First-principles data

compound  space group  case  theory  remark  result  experimental value
ordered Hg₀.₅Zn₀.₅S₀.₅Se₀.₅  R3m  -  Stillinger-Weber (force field)  -  elastic constant C44 25.20 GPa; Poisson's ratio (Hill average) 0.334; longitudinal speed of sound in a polycrystal 3.942 km/s; transverse speed of sound in a polycrystal 1.966 km/s; elastic Debye temperature 228.4 K  -
TiNiGeSi  Pm  under biaxial strain of +0.8% in the (001) plane  PBEsol  -  lattice constant a 5.990 Å; lattice constant b 2.907 Å; lattice constant c 6.454 Å; density 6.129 g/cm³; mean distance to the nearest neighbour 2.420 Å; shortest distance from Ti to its first shell of neighbours 2.573 Å  -
MgZnAs₂O₇  C2  C2 configuration, 33% heteroatomic pairs  SevenNet-0+D3(BJ) (machine-learned potential)  doubtful: the cells may differ in a second way, such as a distortion that only some of them made, so their differences needn't come from the stated change  volume 12 Å³ per atom  -
ordered Na₂MgSe₀.₅S₁.₅  Amm2  -  SevenNet-l3i5 (machine-learned potential)  -  volume 26 Å³ per atom  -
KIn₂Ga  F-43m  -  PBEsol  -  shear modulus (Hill average) 2.48 GPa; Young's modulus (Hill average) 7.25 GPa; elastic constant C11 39.24 GPa; elastic constant C12 25.63 GPa; elastic constant C44 1.06 GPa; Poisson's ratio (Hill average) 0.460  -
cubic bismuth ferrite  -  -  PW91  -  net moment 0.5 μB per atom  BiFeO3 (perovskite): saturation moment per atom 0.01 μB (in a saturating field, 5 K, weak ferromagnetism of canted antiferromagnet, epitaxial film, SQUID magnetometry)
ordered Mg₀.₂Cd₀.₆Zn₀.₂Te  Cm  -  PBEsol  -  hole mass (harmonic mean over directions) 0.206 m_e  -
Ti2W2IrCu3  I4mm  -  MACE-MPA-0 (machine-learned potential)  without LO-TO splitting  top optical phonon 237 cm⁻¹  -